Simulation summary

Task: estimate the r²SCAN result for a neutral gallium monovacancy (V_Ga) (site 6 of 6) in Ga6InP7 (space group R3m, no. 160) (simulation box of 42 atoms) (remark: doubtful: the moment doesn't fit the electron count, so bands are partly filled on this k-mesh).
Answer: net magnetic moment of the simulation cell (spin only) 2.111 Bohr magnetons and largest on-site spin moment 0.311 Bohr magnetons

Q: What does r2SCAN+rVV10 give for neutral antisite manganese on the hafnium sublattice (Mn_Hf) in HfMnF6 (space group Fm-3m, no. 225) (simulation box of 32 atoms)?
A: The net magnetic moment of the simulation cell (spin only) is 23 Bohr magnetons and the largest on-site spin moment is 4.444 Bohr magnetons.

Task: estimate the PBEsol+SOC result for a zinc-on-molybdenum substitution (Zn_Mo) in Mo2ZrO8 (space group P-3m1, no. 164) (25% Zn doping).
Answer: net magnetic moment of the simulation cell (spin only) 4.001 Bohr magnetons, largest on-site spin moment 1.374 Bohr magnetons and max. abs. orbital moment on a single atom 0.017 Bohr magnetons

Q: What does LDA+U give for an erbium-on-scandium substitution (Er_Sc) in monoclinic wolframite NbScO4 (1 of 4 replaced)?
A: The net magnetic moment of the simulation cell (spin only) is 3 Bohr magnetons and the largest on-site spin moment is 2.945 Bohr magnetons.

Task: estimate the GGA-PBEsol result for a copper-on-zinc substitution (Cu_Zn) (next to 4 Se) in Zn2Hg4Se3Te3 (space group P3m1, no. 156) (1 of 6 replaced) (remark: doubtful: the moment doesn't fit the electron count, so bands are partly filled on this k-mesh).
Answer: net magnetic moment of the simulation cell (spin only) 0.672 Bohr magnetons and largest on-site spin moment 0.123 Bohr magnetons

Task: estimate the r2SCAN+rVV10 result for a tin-on-scandium substitution (Sn_Sc) in TaScLa2O7 (space group Imma, no. 74) (1 of 4 replaced).
Answer: net magnetic moment of the simulation cell (spin only) 1 Bohr magnetons and largest on-site spin moment 0.110 Bohr magnetons

Q: What does GGA-PBEsol give for a neutral Rb vacancy (site 1 of 2) in Rb3LaCl6 (space group R-3) (30-atom cell)?
A: The net magnetic moment of the simulation cell (spin only) is 1 Bohr magnetons and the largest on-site spin moment is 0.117 Bohr magnetons.

Q: What does MS-B86bl give for neutral antisite lead on the tellurium sublattice (Pb_Te) in ordered PbS0.5Te0.5 (space group R-3m, no. 166) (simulation box of 32 atoms) (remark: doubtful: the moment doesn't fit the electron count, so bands are partly filled on this k-mesh)?
A: The net magnetic moment of the simulation cell (spin only) is 1.781 Bohr magnetons and the largest on-site spin moment is 0.298 Bohr magnetons.

Q: What does r2SCAN+D3(BJ)-ATM give for a calcium-on-indium substitution (Ca_In) in antiperovskite InTi3N (1 of 8 replaced) (remark: doubtful)?
A: The net magnetic moment of the simulation cell (spin only) is 2.926 Bohr magnetons.

Task: estimate the rMS-RPBEl result for a neutral indium monovacancy (V_In) (site 2 of 2) in AlInScN3 (space group P2/m, no. 10) (simulation box of 48 atoms) (remark: doubtful).
Answer: net magnetic moment of the simulation cell (spin only) 1.037 Bohr magnetons

Task: estimate the r²SCAN result for a rubidium-on-barium substitution (Rb_Ba) (site 1 of 2) in TaGaBa4O8 (space group Cmmm, no. 65) (8.33% Rb doping).
Answer: net magnetic moment of the simulation cell (spin only) 1 Bohr magnetons and largest on-site spin moment 0.205 Bohr magnetons

Task: estimate the GGA-PBEsol result for S substituting for O (next to 2 Ni) in Y2Ni2O7 (space group Fd-3m) (1 in 28) (remark: doubtful: the moment doesn't fit the electron count, so bands are partly filled on this k-mesh).
Answer: net magnetic moment of the simulation cell (spin only) 3.318 Bohr magnetons and largest on-site spin moment 0.588 Bohr magnetons

Task: estimate the GGA-PBEsol result for an iridium-on-tin substitution (Ir_Sn) in TiSn2O4 (space group P4_2/mbc, no. 135) (1 of 8 replaced).
Answer: net magnetic moment of the simulation cell (spin only) 1 Bohr magnetons and largest on-site spin moment 0.448 Bohr magnetons

Q: What does PBEsol0 give for a neutral indium monovacancy (V_In) (site 2 of 2) in AlGaInSb3 (space group P3m1, no. 156) (simulation box of 36 atoms) (remark: doubtful)?
A: The net magnetic moment of the simulation cell (spin only) is 0.000 Bohr magnetons and the largest on-site spin moment is 0.199 Bohr magnetons.

Task: estimate the r2SCAN+rVV10 result for a gallium-on-lead substitution (Ga_Pb) in Hf2PbBaO6 (space group Amm2, no. 38) (1 of 4 replaced).
Answer: net magnetic moment of the simulation cell (spin only) 1 Bohr magnetons and largest on-site spin moment 0.226 Bohr magnetons

Q: What does r²SCAN give for an iodine-on-tellurium substitution (I_Te) (site 2 of 2) in a sheet of Mo5S7SeTe2 (16.7% I doping)?
A: The net magnetic moment of the simulation cell (spin only) is 1 Bohr magnetons and the largest on-site spin moment is 0.581 Bohr magnetons.

Task: estimate the GGA-PBEsol result for Ti substituting for Ca in CaSnO3 (space group R-3) (1 in 8) (remark: doubtful: the moment doesn't fit the electron count, so bands are partly filled on this k-mesh).
Answer: net magnetic moment of the simulation cell (spin only) 1.475 Bohr magnetons and largest on-site spin moment 0.822 Bohr magnetons

Q: What does TASK give for a sulfur-on-iodine substitution (S_I) (site 2 of 2) in GaNa2I3 (space group Immm, no. 71) (1 of 27 replaced)?
A: The net magnetic moment of the simulation cell (spin only) is 0.971 Bohr magnetons and the largest on-site spin moment is 0.155 Bohr magnetons.

Q: What does r²SCAN give for a nitrogen-on-oxygen substitution (N_O) (site 1 of 3) in Cr2GaKO8 (space group C2/m, no. 12) (1 of 24 replaced)?
A: The net magnetic moment of the simulation cell (spin only) is 1 Bohr magnetons and the largest on-site spin moment is 0.630 Bohr magnetons.

Q: What does LDA give for P substituting for Si (site 2 of 5) in Sn2Si5 (space group C2/m) (1 in 30) (remark: doubtful)?
A: The net magnetic moment of the simulation cell (spin only) is 0.080 Bohr magnetons and the largest on-site spin moment is 0.013 Bohr magnetons.

Q: What does r2SCAN+rVV10 give for a rhodium-on-tungsten substitution (Rh_W) in monoclinic WMgO4 (1 of 8 replaced)?
A: The net magnetic moment of the simulation cell (spin only) is 3 Bohr magnetons and the largest on-site spin moment is 1.049 Bohr magnetons.

Q: What does HSE give for an antimony-on-zinc substitution (Sb_Zn) in ordered ZnSe0.25Te0.75 (space group P-43m, no. 215) (1 of 16 replaced)?
A: The net magnetic moment of the simulation cell (spin only) is 1 Bohr magnetons and the largest on-site spin moment is 0.320 Bohr magnetons.

Q: What does r²SCAN give for a magnesium-on-sodium substitution (Mg_Na) in BiNaF6 (space group R-3, no. 148) (1 of 4 replaced) (remark: doubtful)?
A: The net magnetic moment of the simulation cell (spin only) is 0.481 Bohr magnetons and the largest on-site spin moment is 0.030 Bohr magnetons.

Q: What does HSEsol give for a neutral arsenic monovacancy (V_As) in a sheet of SrGe2As2 (simulation box of 35 atoms)?
A: The net magnetic moment of the simulation cell (spin only) is 1 Bohr magnetons and the largest on-site spin moment is 0.091 Bohr magnetons.

Task: estimate the GGA-PBEsol result for a neutral P vacancy (site 3 of 3) in Al2B2P3Sb (space group R3m) (32-atom cell) (remark: doubtful: the moment doesn't fit the electron count, so bands are partly filled on this k-mesh).
Answer: net magnetic moment of the simulation cell (spin only) 0.780 Bohr magnetons and largest on-site spin moment 0.242 Bohr magnetons

Task: estimate the r²SCAN result for a neutral barium monovacancy (V_Ba) (14-fold site) in TiZrBa2N4 (space group P4mm, no. 99) (simulation box of 32 atoms) (remark: doubtful: the moment doesn't fit the electron count, so bands are partly filled on this k-mesh).
Answer: net magnetic moment of the simulation cell (spin only) 1.302 Bohr magnetons and largest on-site spin moment 0.117 Bohr magnetons

Task: estimate the N12 result for a neutral interstitial lithium atom (Li_i) in Pb7S2Se2Te3 (space group C2/m, no. 12) (simulation box of 42 atoms) (remark: doubtful).
Answer: net magnetic moment of the simulation cell (spin only) 0.198 Bohr magnetons and largest on-site spin moment 0.009 Bohr magnetons

Task: estimate the LDA result for a selenium-on-gallium substitution (Se_Ga) in zincblende GaP (space group F-43m, no. 216) (1 of 16 replaced).
Answer: net magnetic moment of the simulation cell (spin only) 1 Bohr magnetons and largest on-site spin moment 0.422 Bohr magnetons

Task: estimate the LDA result for a phosphorus-on-oxygen substitution (P_O) (site 2 of 4) in BiIO4 (space group Pca2_1, no. 29) (1 of 16 replaced) (remark: doubtful: the moment doesn't fit the electron count, so bands are partly filled on this k-mesh).
Answer: net magnetic moment of the simulation cell (spin only) 0.594 Bohr magnetons and largest on-site spin moment 0.166 Bohr magnetons

Task: estimate the vdW-DF2 result for Ge substituting for P in AlPO4 (space group Cmcm) (1 in 8).
Answer: net magnetic moment of the simulation cell (spin only) 1.003 Bohr magnetons and largest on-site spin moment 0.246 Bohr magnetons

Q: What does r²SCAN give for Re substituting for Zn in ilmenite-type ZnSnO3 (space group R-3) (1 in 8)?
A: The net magnetic moment of the simulation cell (spin only) is 3 Bohr magnetons.

Q: What does LDA give for neutral antisite hafnium on the ruthenium sublattice (Hf_Ru) in AlRuCrHf (space group F-43m, no. 216) (simulation box of 32 atoms)?
A: The net magnetic moment of the simulation cell (spin only) is 20 Bohr magnetons and the largest on-site spin moment is 2.520 Bohr magnetons.